## orthorhombic Sc3ZrN4 (110) [#65], terminated by a half-occupied layer of Sc, with 2 N beneath
r²SCAN results
direction-averaged surface stress (tensile positive): -0.9 N/m

## monoclinic ordered Hf0.5Zr0.5O2 [#7], defect pair of a Ti atom occupying a Hf lattice site and an Y atom occupying a Hf lattice site (Ti(Hf)–Y(Hf)), an ordered alloy
r²SCAN results
remark: the host may rearrange around Ti_Hf–Y_Hf(+1)
transition level ε(+1/0) measured from the VBM: -0.07 eV

## orthorhombic Na2LiFeN2 [#72]
r2SCAN+rVV10 results
calculated monolayer energy gap: 0.00 eV

## orthorhombic FeGaO3 [Pna21], (112) surface, ending in half a plane of O over O, Ga, Ga, 2 O (out of 3 O) and FeO and, on the other side, ending in O (out of 3 O) over GaO, half a plane of O and Fe2O4
r2SCAN+U results
avg. surface energy γ_s: 1.37 J m⁻²
isotropic part of the mean tensile surface stress: 0.9 N/m

## orthorhombic calcium orthostannate (Ca2SnO4) [#55], O vacancy defect (Vac(O)), site 4g at 0.23 0.05 0
DD-RSH-CAM results
remark: further charges may be stable
ZPL energy for hole capture by the +1 charge state: 3.92 eV
Franck–Condon shift for hole capture at charge +1: 1.20 eV
mean phonon energy ħω for hole capture at q = +1: 50 meV
lower-bound estimate of the Huang–Rhys parameter S for hole trapping in charge state +1: 23.8
classical barrier for nonradiative hole capture in charge state +1: 1.55 eV
PL peak position for radiative hole capture by the +1 charge state: 2.72 eV

## A-lanthana, defect pair of an Al atom occupying a La lattice site and a La vacancy defect (Al(La)–Vac(La))
PBE0 results
remark: Al_La–v_La can rearrange into a lower defect
binding energy for Al(La)^{0} + Vac(La)^{-3} ⇌ (Al(La)–Vac(La))^{-3} (energy cost of separating the pair): 0.28 eV

## double perovskite Sr2YIrO6 (10-1) [#14], O-terminated, with O and O beneath
r²SCAN results
surface relaxation Δz of the outer O atoms (relative to the slab center, outward positive): -0.37 Å

## triclinic Ag2PdIrF8 (110) [#2], F-terminated, with F, F and AgF beneath
r²SCAN results
surface relaxation Δz of the outer F atoms (relative to the slab center, outward positive): -0.01 Å